Computed values

With optB88-vdW//rev-vdW-DF2, we obtain for the reaction MoH2Cp2* → MoH2(Cp)* + (Cp)* on Mo(111) (remark: the same calculation in rev-vdW-DF2 missed its lab check; an adsorbate's ring lies on the surface, and has nearly left its metal; the barrier may be far too high, as the path may not begin at the reactant's lowest pose; it probably has a faster way to split; no saddle, as the path falls straight to the products) a barrier along the proposed path, relative to the adsorbed reactant of 1.27 eV.
With rev-vdW-DF2, we obtain for the reaction SiH3CH3* → SiH2CH3* + H* on Ni/Si-terminated NiSi(111) precovered with 1.9 (EtCp) per nm² (1.54 nm² cell) (remark: this method missed its lab check on clean surfaces' barriers; no saddle was found on the path) a barrier along the proposed path, relative to the adsorbed reactant of 0.00 eV and an E<sub>max</sub>(proposed path) − E(separately adsorbed products) of 1.21 eV.
With RPBE//rev-vdW-DF2, we obtain for the reaction SiH3N(CH3)2* → SiH2N(CH3)2* + H* on Si-terminated NbSi2(10-12) precovered with 5.2 I per nm² (1.53 nm² cell) (remark: an adsorbed state may be short-lived; the surface itself rearranges; the layer rearranges into a higher form than its reference, and a lower one may exist; no saddle, as the path falls straight to the products; the reactant is unbound in this method, so this means little; the top lies below the separated reactants or products) a barrier along the proposed path, relative to the adsorbed reactant of -0.41 eV.
Calculations on the reaction Ti(CH3)2Cp2* → Ti(cyclo[CCHCHCHCH])(CH3)2(Cp)* + H* on Si-terminated C54-TiSi2(111) precovered with 3.9 N(CH3)2 per nm² (1.82 nm² surface supercell) with r2SCAN+rVV10//rev-vdW-DF2 (remark: the same calculation in rev-vdW-DF2 missed its lab check on clean surfaces' barriers; the surface itself rearranges; the layer rearranges into a higher form than its reference, and a lower one may exist; the search may have missed a lower arrangement of the layer; the barrier may be far too high, as the top wasn't joined to the reactant; no saddle, as the path falls straight to the products) yield a barrier along the proposed path, relative to the adsorbed reactant of 2.47 eV and an energy of the highest point on the proposed path relative to the gas-phase reactant of 1.86 eV.
With r2SCAN+rVV10//rev-vdW-DF2, we obtain for the reaction SiH(CH3)3* → Si(CH3)3* + H* on Ru(0001) precovered with 1.3 hfac per nm² (1.59 nm² cell, hfac: hexafluoroacetylacetonate) (remark: the same calculation in rev-vdW-DF2 missed its lab check on clean surfaces' barriers; an adsorbed state may be short-lived; it may split as it lands; no saddle was found on the path) a barrier along the proposed path, relative to the adsorbed reactant of 0.05 eV.
Calculations on MoF<sub>6</sub>(ads) → MoF<sub>5</sub>(ads) + F(ads) on Mo<sub>3</sub>Si(110) (Si termination, Mo precoverage 17.7 nm⁻²) (1.35 nm² surface supercell) with RPBE//rev-vdW-DF2 (remark: it may split as it lands; no saddle, as the path falls straight to the products) yield a barrier along the proposed path, relative to the adsorbed reactant of 0.02 eV.
With RPBE//rev-vdW-DF2, we obtain for the elementary reaction Co(acac)3(ads) → Co(acac)2(ads) + acac(ads) on the Co(0001) surface (acac: acetylacetonate) (remark: close to its periodic image, so may depend on the cell's size; it probably has a faster way to split; no saddle, and the path may rise further; the reactant is unbound in this method, so this means little) a barrier along the proposed path, relative to the adsorbed reactant of 0.15 eV.